gaseous HfMeF3, name: trifluoro(methyl)hafnium by ωB97M-V//ωB97X-D3(BJ) -> Hf 5d AO contribution to the excess-electron MO (optimized anion) 48 %, Hf 6s AO contribution to the excess-electron MO (optimized anion) 34 %, excess-electron orbital weight outside the occupied free-atom shells (relaxed anion) 11 %, RMS radius of the excess-electron orbital in the relaxed anion 2.0 angstrom
gaseous Hf(NEtMe)2, name: bis(ethylmethylamido)hafnium by ωB97M-V//ωB97X-D3(BJ) (remark: more diffuse functions might bind the anion more) -> Hf 5d AO contribution to the excess-electron MO (optimized anion) 93 %, excess-electron orbital weight outside the occupied free-atom shells (relaxed anion) 5 %, RMS radius of the excess-electron orbital in the relaxed anion 1.8 angstrom
gaseous HfHCl3, name: trichlorohydridohafnium by ωB97M-V//ωB97X-D3(BJ) -> Hf 5d AO contribution to the excess-electron MO (optimized anion) 69 %, Hf 6s AO contribution to the excess-electron MO (optimized anion) 15 %, Cl 3p AO contribution to the excess-electron MO (optimized anion) 7 %, excess-electron orbital weight outside the occupied free-atom shells (relaxed anion) 9 %, RMS radius of the excess-electron orbital in the relaxed anion 1.7 angstrom
gaseous HfCp2Me2, name: bis(cyclopentadienyl)dimethylhafnium by ωB97M-V//ωB97X-D3(BJ) (remark: more diffuse functions might bind the anion more; the ion is at best metastable) -> Hf 5d AO contribution to the excess-electron MO (optimized anion) 52 %, C 2p AO contribution to the excess-electron MO (optimized anion) 34 %, H 1s AO contribution to the excess-electron MO (optimized anion) 4 %, excess-electron orbital weight outside the occupied free-atom shells (relaxed anion) 7 %, RMS radius of the excess-electron orbital in the relaxed anion 2.2 angstrom
gaseous HfCl(NH2), name: amidochlorohafnium by ωB97M-V//ωB97X-D3(BJ) -> Hf 5d AO contribution to the excess-electron MO (optimized anion) 93 %, excess-electron orbital weight outside the occupied free-atom shells (relaxed anion) 6 %, RMS radius of the excess-electron orbital in the relaxed anion 1.6 angstrom
gaseous HfH3Cl, name: chlorotrihydridohafnium by ωB97M-V//ωB97X-D3(BJ) -> Hf 5d AO contribution to the excess-electron MO (optimized anion) 83 %, Hf 6s AO contribution to the excess-electron MO (optimized anion) 7 %, excess-electron orbital weight outside the occupied free-atom shells (relaxed anion) 7 %, RMS radius of the excess-electron orbital in the relaxed anion 1.7 angstrom